DFT results

We ran r2SCANh on Ca4Cl5Sb (space group Immm) and found that its calculated lowest direct band-gap energy E_dir is 2.119 eV.
When Ga2GeTe (space group I-42d) (+3% biaxial strain in the (001) plane) is calculated with hybrid DFT (HSE06), the calculated lowest direct band-gap energy E_dir is 0.616 eV, the strain energy Es is 12.67 meV/atom and the average in-plane normal stress (+ tensile, − compressive) is 2.422 GPa.
When PbS4Sr2 (space group P21/m) is calculated with DFT (PBEsol) (remark: without LO-TO splitting), the highest Γ-point phonon frequency is 341 cm-1.
When Ag3Pt (space group C2/m) is calculated with DFT (LDA), the mean atomic volume is 15.7 Å³/atom.
We ran PET-OMAD-S (machine-learned potential) on HfTi4ZrN6 (space group P4/mmm) and found that its mean atomic volume is 10.2 Å³/atom.
We ran DFT (r2SCAN) on Cs2F6PRb (space group Fm-3m) and found that its calculated band-gap energy is 4.30 eV.
When AsGd2O2 (space group I4/mmm) is calculated with DFT (PBEsol), the lowest q = 0 optical phonon frequency ν_opt (minus sign if imaginary) is 73.16 cm-1.
We ran DFT (r2SCAN) on Ag4I5Li (space group R-3m) and found that its calculated lowest direct band-gap energy E_dir is 1.699 eV.
We ran DFT (PBEsol) on AgPdSn (space group Imm2) and found that its formation enthalpy is -0.28 eV/atom.
We ran DFT (PBEsol) on Ba2ClN (space group R-3m) and found that its mean atomic volume is 26.7 Å³/atom.
We ran AM05 on Al3Fe4Ge (space group P4/mmm) and found that its density of states within about 0.2 eV of the Fermi energy is 1.010 states/eV per atom, its spin polarization near EF is -48.58 % and its highest spin moment of any atom is 0.666 μ_B.
When NbZrTi2N4 (space group Pmm2) (on the lattice of HfZrTi2N4) is calculated with DFT (r2SCAN), the nearest-neighbor distance averaged over all atoms is 2.179 Å and the average distance from the Nb site to its 6 nearest neighbors is 2.216 Å.
We ran DFT (PBEsol) on NiPSr2 (space group Amm2) and found that its density of states within about 0.2 eV of the Fermi energy is 0.734 states/eV per atom, its Fermi-surface average of vF is 2.370 10⁵ m/s, its isotropic shear modulus μ (Hill approximation) is 22.27 GPa, its Young's modulus E in the Hill approximation is 56.80 GPa, its direction-averaged Drude plasma frequency is 2.556 eV and its direction-averaged ρλ is 22.14 10⁻¹⁶ Ω m².
We ran r2SCAN-L on Co4Ni2AlIn5 (space group I4/mmm) and found that its density of states within about 0.4 eV of the Fermi energy is 0.656 states/eV per atom.
We ran DFT (PBEsol) on CdK2S4Sn (space group C2) and found that its hole effective mass (harmonic mean over directions) is 0.867 m_e, its isotropic shear modulus μ (Hill approximation) is 9.85 GPa, its Young's modulus E in the Hill approximation is 25.86 GPa, its νH is 0.313 and its polycrystalline longitudinal sound velocity is 3.339 km/s.
We ran DFT (r2SCAN) on MgNiP (space group P-6m2) and found that its mean atomic volume is 14.8 Å³/atom.
We ran DFT (r2SCAN) on ordered Sr2PBr0.5I0.5 (space group R-3m) and found that its formation enthalpy is -1.81 eV/atom.
When AlNbO4 (space group Cmmm) is calculated with DFT (PBEsol), the effective mass of electrons is 0.85 m_e.
When AgAu2InPd (space group P3m1) is calculated with DFT (LDA) (remark: doubtful: it includes the strain energy of another functional's geometry), the formation enthalpy is -0.09 eV/atom.
We ran hybrid DFT (HSE06) on CdPb2SeTe2 (space group I-4m2) (remark: doubtful) and found that its effective mass of electrons is 0.40 m_e.
When PTa (space group I41md) (-3.6% strain applied along the [001] axis) is calculated with DFT (PBEsol), the lowest q = 0 optical phonon frequency ν_opt (minus sign if imaginary) is 147.2 cm-1.
We ran DFT (PBEsol) on Ga2PAs (space group P3m1) (-1% biaxial strain in the (0001) plane) and found that its mean atomic volume is 21.0 Å³/atom.
We ran DFT (LDA) on CdGaAlSSe3 (space group P1) and found that its calculated band-gap energy is 1.73 eV.
We ran DFT (r2SCAN) on TiPd2Sn (space group I4/mmm) and found that its lowest q = 0 optical phonon frequency ν_opt (minus sign if imaginary) is 104.1 cm-1.